First-principles data

CsCl-type AlIr by phonons alone in r2SCAN, at 300 K => electron mean free path λ at 300 K (r2SCAN) 123.4 nm